Computed values

r2SCAN meta-GGA run on AsLi2Rh (space group F-43m) finished: electrical resistivity due to phonon scattering at 300 K in the direction of highest conductivity, calculated with r²SCAN = 40.06 μΩ·cm, ratio of the largest to the smallest principal resistivity calculated with r2SCAN = 1.00, phonon-limited resistivity at 77 K from the Ziman formula (r2SCAN) = 8.52 μΩ·cm, phonon-limited (1/ρ)(dρ/dT) at T = 300 K from r2SCAN = 0.348 % per K, r2SCAN Drude scattering time τ at 300 K = 3.0 fs, plasma energy ħω_p (r2SCAN) = 6.35 eV
r2SCAN meta-GGA run on CN2Ti3 (space group Immm) finished: electrical resistivity due to phonon scattering at 300 K in the direction of highest conductivity, calculated with r²SCAN = 13.59 μΩ·cm, ratio of the largest to the smallest principal resistivity calculated with r2SCAN = 1.39, phonon-limited resistivity at 77 K from the Ziman formula (r2SCAN) = 0.80 μΩ·cm, temperature coefficient of the phonon-limited resistivity at 300 K = 0.479 % per K, r2SCAN Drude scattering time τ at 300 K = 8.1 fs, plasma energy ħω_p (r2SCAN) = 6.28 eV
r2SCAN meta-GGA run on Ag3Au2In (space group R32) finished: electrical resistivity due to phonon scattering at 300 K in the direction of highest conductivity, calculated with r²SCAN = 7.42 μΩ·cm, ratio of the largest to the smallest principal resistivity calculated with r2SCAN = 1.22, phonon-limited resistivity at 77 K from the Ziman formula (r2SCAN) = 1.86 μΩ·cm, phonon-limited (1/ρ)(dρ/dT) at T = 300 K from r2SCAN = 0.341 % per K, r2SCAN Drude scattering time τ at 300 K = 10.4 fs, plasma energy ħω_p (r2SCAN) = 7.46 eV
r2SCAN meta-GGA run on Be4C5Hf3 (space group R-3m) finished: electrical resistivity due to phonon scattering at 300 K in the direction of highest conductivity, calculated with r²SCAN = 39.60 μΩ·cm
r2SCAN meta-GGA run on CoSiTa4 (space group Cmmm) finished: electrical resistivity due to phonon scattering at 300 K in the direction of highest conductivity, calculated with r²SCAN = 115.79 μΩ·cm, ratio of the largest to the smallest principal resistivity calculated with r2SCAN = 1.96, phonon-limited resistivity at 77 K from the Ziman formula (r2SCAN) = 23.87 μΩ·cm, phonon-limited (1/ρ)(dρ/dT) at T = 300 K from r2SCAN = 0.359 % per K, r2SCAN Drude scattering time τ at 300 K = 7.9 fs, plasma energy ħω_p (r2SCAN) = 2.11 eV
r2SCAN meta-GGA run on Ge3Mo4Si (space group R3) finished: electrical resistivity due to phonon scattering at 300 K in the direction of highest conductivity, calculated with r²SCAN = 90.47 μΩ·cm, ratio of the largest to the smallest principal resistivity calculated with r2SCAN = 1.12, phonon-limited resistivity at 77 K from the Ziman formula (r2SCAN) = 16.61 μΩ·cm, phonon-limited (1/ρ)(dρ/dT) at T = 300 K from r2SCAN = 0.356 % per K, r2SCAN Drude scattering time τ at 300 K = 3.9 fs, plasma energy ħω_p (r2SCAN) = 3.68 eV
r2SCAN meta-GGA run on Cu7Ni2Te12 (space group P-31m) finished: electrical resistivity due to phonon scattering at 300 K in the direction of highest conductivity, calculated with r²SCAN = 70.12 μΩ·cm, ratio of the largest to the smallest principal resistivity calculated with r2SCAN = 1.25, phonon-limited resistivity at 77 K from the Ziman formula (r2SCAN) = 18.45 μΩ·cm, phonon-limited (1/ρ)(dρ/dT) at T = 300 K from r2SCAN = 0.340 % per K, r2SCAN Drude scattering time τ at 300 K = 3.7 fs, plasma energy ħω_p (r2SCAN) = 4.07 eV
r2SCAN meta-GGA run on Ho3N2 (space group P-3m1) finished: electrical resistivity due to phonon scattering at 300 K in the direction of highest conductivity, calculated with r²SCAN = 18.17 μΩ·cm
r2SCAN meta-GGA run on Y8N7 (space group Fm-3m) finished: electrical resistivity due to phonon scattering at 300 K in the direction of highest conductivity, calculated with r²SCAN = 27.77 μΩ·cm, ratio of the largest to the smallest principal resistivity calculated with r2SCAN = 1.00, ρph(77 K) from Ziman's resistivity formula = 1.55 μΩ·cm, phonon-limited (1/ρ)(dρ/dT) at T = 300 K from r2SCAN = 0.462 % per K, r2SCAN Drude scattering time τ at 300 K = 21.2 fs, plasma energy ħω_p (r2SCAN) = 2.88 eV
r2SCAN meta-GGA run on CaCuNiP2 (space group I-4m2) finished: electrical resistivity due to phonon scattering at 300 K in the direction of highest conductivity, calculated with r²SCAN = 11.62 μΩ·cm, ratio of the largest to the smallest principal resistivity calculated with r2SCAN = 1.28, phonon-limited resistivity at 77 K from the Ziman formula (r2SCAN) = 1.82 μΩ·cm, phonon-limited (1/ρ)(dρ/dT) at T = 300 K from r2SCAN = 0.381 % per K, r2SCAN Drude scattering time τ at 300 K = 19.4 fs, plasma energy ħω_p (r2SCAN) = 4.30 eV
r2SCAN meta-GGA run on CdHf2N (space group P63/mmc) finished: electrical resistivity due to phonon scattering at 300 K in the direction of highest conductivity, calculated with r²SCAN = 19.58 μΩ·cm, ratio of the largest to the smallest principal resistivity calculated with r2SCAN = 1.99, phonon-limited resistivity at 77 K from the Ziman formula (r2SCAN) = 3.85 μΩ·cm, phonon-limited (1/ρ)(dρ/dT) at T = 300 K from r2SCAN = 0.380 % per K, r2SCAN Drude scattering time τ at 300 K = 12.3 fs, plasma energy ħω_p (r2SCAN) = 4.12 eV
r2SCAN meta-GGA run on C2Re3W (space group P-6m2) finished: electrical resistivity due to phonon scattering at 300 K in the direction of highest conductivity, calculated with r²SCAN = 15.82 μΩ·cm, ratio of the largest to the smallest principal resistivity calculated with r2SCAN = 1.20, phonon-limited resistivity at 77 K from the Ziman formula (r2SCAN) = 1.89 μΩ·cm, phonon-limited (1/ρ)(dρ/dT) at T = 300 K from r2SCAN = 0.402 % per K, r2SCAN Drude scattering time τ at 300 K = 18.1 fs, plasma energy ħω_p (r2SCAN) = 4.02 eV